Crystal	Symmetry	Case	measured	Theory	Remark	Result
hcp metallic lead(0001) surface	-	14.6 Å thin film	Pb (Fm-3m): mean surface energy 0.56 J/m² (generally measured just below melting point)	GGA-PBEsol	-	surface energy 0.41 J/m²
Ni4GeSi3	R3, #146	As atom occupying a Ge lattice site, 1 of 4 replaced	-	r2SCAN meta-GGA	-	density of states within about 0.4 eV of the Fermi level 0.359 states/eV per atom
Zr4CN3	P4/mmm	under +2.4% of biaxial strain in the (001) plane	-	GGA-PBEsol	-	lattice constant a 4.691 Å; lattice constant c 4.546 Å
ZnTiO2Cl2	-	S atom occupying a Cl lattice site (next to 2 Ti) in a sheet, 1 of 8 replaced	-	HSE03	doubtful	calculated widest gap near the Fermi level 1.925 eV
In2PAs(11-20) surface	P3m1, #156	8.4 Å thin film	-	GGA-PBEsol	-	electron affinity 3.96 eV
alpha-zinc dichloride(110) surface	-	5.8 Å thin film	-	PBE+D3	-	ionization potential 7.33 eV
CuPt-ordered Ga2AsSb	-	neutral Sb vacancy, 52 atoms per supercell, pure elements as reference	-	PET-MAD-S 1.6 (machine-learned potential)	-	defect formation energy 2.74 eV
cobalt diiodide	-	sheet	-	GGA-PBE	-	net moment 0.98 μB per atom